* interstitial H in amorphous InGaZnO4 (cooled at 3 K/ps), 168-atom sample no. 7: DD-PBE0 + transition-state theory with r2SCAN prefactors (remark: a learned potential made the glass; the activation energy is too high, to judge by measurements) log10 D (cm²/s) at 100 °C, q = +1 -15.1, log10 D (cm²/s) at 200 °C, q = +1 -12.2, log10 D (cm²/s) at 300 °C, q = +1 -10.4, log10 D (cm²/s) at 400 °C, q = +1 -9.1
* vacant O site in amorphous Ga–Zn oxide (Ga:Zn = 1:5), realization no. 7 of the 150-atom cell: HSE06 (relaxed in HSE06) + transition-state theory with r2SCAN prefactors (remark: a learned potential made the glass; not checked against measurements; corrected for the glass's own relaxation) log10 defect diffusivity (cm²/s), 100 °C, E_F at conduction band minimum, trapping at q = 0 -21.2, log10 defect diffusivity (cm²/s), 200 °C, E_F at conduction band minimum, trapping at q = 0 -17.1, log10 defect diffusivity (cm²/s), 300 °C, E_F at conduction band minimum, trapping at q = 0 -14.4, log10 defect diffusivity (cm²/s), 400 °C, E_F at conduction band minimum, trapping at q = 0 -12.5
* hydrogen interstitial defect in a-In-Zn-O, In/Zn = 1/2, realization no. 5 of the 156-atom cell: DD-PBE0 + transition-state theory with r2SCAN prefactors (remark: a learned potential made the glass; the activation energy is too high, to judge by measurements) log10 D (cm²/s) at 100 °C, q = +1 -18.3, log10 D (cm²/s) at 200 °C, q = +1 -14.6, log10 D (cm²/s) at 300 °C, q = +1 -12.1, log10 D (cm²/s) at 400 °C, q = +1 -10.4
* V_O defect in amorphous In-Ga-Zn oxide, In/Ga/Zn = 3/2/1, realization no. 7 of the 174-atom cell: r2SCAN + transition-state theory (remark: a learned potential made the glass; not checked against measurements) log10 defect diffusivity (cm²/s), 100 °C, E_F at conduction band minimum, trapping at q = 0 -15.9, log10 defect diffusivity (cm²/s), 200 °C, E_F at conduction band minimum, trapping at q = 0 -12.9, log10 defect diffusivity (cm²/s), 300 °C, E_F at conduction band minimum, trapping at q = 0 -10.9, log10 defect diffusivity (cm²/s), 400 °C, E_F at conduction band minimum, trapping at q = 0 -9.6
* vacant O site in amorphous Ga–Zn oxide (Ga:Zn = 1:1), realization no. 2 of the 162-atom cell: HSE06 (relaxed in HSE06) + transition-state theory with r2SCAN prefactors (remark: a learned potential made the glass; not checked against measurements; corrected for the glass's own relaxation) log10 D (cm²/s) at 100 °C, q = +2 -25.8, log10 D (cm²/s) at 200 °C, q = +2 -20.7, log10 D (cm²/s) at 300 °C, q = +2 -17.5, log10 D (cm²/s) at 400 °C, q = +2 -15.2
* an O vacancy in amorphous In-Zn oxide (In:Zn = 1:1), 162-atom sample no. 1: r2SCAN + transition-state theory (remark: a learned potential made the glass; not checked against measurements; corrected for the glass's own relaxation) log10 defect diffusivity (cm²/s), 100 °C, E_F at conduction band minimum, trapping at q = 0 -15.4, log10 defect diffusivity (cm²/s), 200 °C, E_F at conduction band minimum, trapping at q = 0 -12.6, log10 defect diffusivity (cm²/s), 300 °C, E_F at conduction band minimum, trapping at q = 0 -10.8, log10 defect diffusivity (cm²/s), 400 °C, E_F at conduction band minimum, trapping at q = 0 -9.5
* interstitial H in amorphous In-Ga-Zn oxide (In:Ga:Zn = 4:2:3), 168-atom sample no. 6: DD-PBE0 + transition-state theory with r2SCAN prefactors (remark: a learned potential made the glass; the activation energy is too high, to judge by measurements) log10 D (cm²/s) at 100 °C, q = +1 -17.0, log10 D (cm²/s) at 200 °C, q = +1 -13.7, log10 D (cm²/s) at 300 °C, q = +1 -11.5, log10 D (cm²/s) at 400 °C, q = +1 -10.0
* interstitial hydrogen in amorphous indium gallium zinc oxide (In:Ga:Zn = 1:2:1), realization no. 7 of the 171-atom cell: r2SCAN + transition-state theory (remark: a learned potential made the glass; the activation energy is too high, to judge by measurements) log10 defect diffusivity (cm²/s), 100 °C, E_F at conduction band minimum, trapping at q = -1 -17.7, log10 defect diffusivity (cm²/s), 300 °C, E_F at conduction band minimum, trapping at q = -1 -12.0, log10 defect diffusivity (cm²/s), 400 °C, E_F at conduction band minimum, trapping at q = -1 -10.5
* interstitial hydrogen in amorphous indium gallium zinc oxide (In:Ga:Zn = 1:3:2), realization no. 4 of the 168-atom cell: HSE06 (relaxed in HSE06) + transition-state theory with r2SCAN prefactors (remark: a learned potential made the glass; the activation energy is too high, to judge by measurements) log10 defect diffusivity (cm²/s), 100 °C, E_F at conduction band minimum, trapping at q = -1 -18.3, log10 defect diffusivity (cm²/s), 200 °C, E_F at conduction band minimum, trapping at q = -1 -14.8, log10 defect diffusivity (cm²/s), 300 °C, E_F at conduction band minimum, trapping at q = -1 -12.4, log10 defect diffusivity (cm²/s), 400 °C, E_F at conduction band minimum, trapping at q = -1 -10.8
* V_O defect in amorphous In-Ga-Zn oxide, In/Ga/Zn = 2/1/1, realization no. 6 of the 171-atom cell: HSE06 (relaxed in HSE06) + transition-state theory with r2SCAN prefactors (remark: a learned potential made the glass; not checked against measurements) log10 D (cm²/s) at 100 °C, q = +2 -17.4, log10 D (cm²/s) at 200 °C, q = +2 -14.3, log10 D (cm²/s) at 300 °C, q = +2 -12.2, log10 D (cm²/s) at 400 °C, q = +2 -10.8
* V_O defect in amorphous In-Ga-Zn oxide, In/Ga/Zn = 5/1/6, realization no. 6 of the 162-atom cell: HISS + transition-state theory with r2SCAN prefactors (remark: a learned potential made the glass; not checked against measurements) log10 defect diffusivity (cm²/s), 100 °C, E_F at conduction band minimum, trapping at q = 0 -16.9, log10 defect diffusivity (cm²/s), 200 °C, E_F at conduction band minimum, trapping at q = 0 -13.3, log10 defect diffusivity (cm²/s), 300 °C, E_F at conduction band minimum, trapping at q = 0 -11.0, log10 defect diffusivity (cm²/s), 400 °C, E_F at conduction band minimum, trapping at q = 0 -9.3
* an O vacancy in amorphous In-Ga-Zn oxide (In:Ga:Zn = 10:1:1), 177-atom sample no. 1: HSE06 + transition-state theory with r2SCAN prefactors (remark: a learned potential made the glass; not checked against measurements) log10 D (cm²/s) at 100 °C, q = +2 -18.9, log10 D (cm²/s) at 200 °C, q = +2 -15.1, log10 D (cm²/s) at 300 °C, q = +2 -12.6, log10 D (cm²/s) at 400 °C, q = +2 -10.9
* V_O defect in amorphous In-Ga-Zn oxide, In/Ga/Zn = 3/1/2, realization no. 5 of the 168-atom cell: HSE06 (relaxed in HSE06) + transition-state theory with r2SCAN prefactors (remark: a learned potential made the glass; not checked against measurements; the highest saddle's energy is only estimated) log10 D (cm²/s) at 100 °C, q = +2 -16.5, log10 D (cm²/s) at 200 °C, q = +2 -13.1, log10 D (cm²/s) at 300 °C, q = +2 -10.9, log10 D (cm²/s) at 400 °C, q = +2 -9.5
* hydrogen interstitial defect in a-In-Ga-O, In/Ga = 1/5, realization no. 6 of the 180-atom cell: HSE06 (relaxed in HSE06) + transition-state theory with r2SCAN prefactors (remark: a learned potential made the glass; the activation energy is too high, to judge by measurements) log10 D (cm²/s) at 100 °C, q = +1 -22.0, log10 D (cm²/s) at 200 °C, q = +1 -17.6, log10 D (cm²/s) at 300 °C, q = +1 -14.8, log10 D (cm²/s) at 400 °C, q = +1 -12.7
* interstitial hydrogen in amorphous indium gallium zinc oxide (In:Ga:Zn = 1:1:2), realization no. 8 of the 162-atom cell: HISS + transition-state theory with r2SCAN prefactors (remark: a learned potential made the glass; the activation energy is too high, to judge by measurements) log10 defect diffusivity (cm²/s), 100 °C, E_F at conduction band minimum, trapping at q = -1 -17.2, log10 defect diffusivity (cm²/s), 200 °C, E_F at conduction band minimum, trapping at q = -1 -13.9, log10 defect diffusivity (cm²/s), 300 °C, E_F at conduction band minimum, trapping at q = -1 -11.8, log10 defect diffusivity (cm²/s), 400 °C, E_F at conduction band minimum, trapping at q = -1 -10.4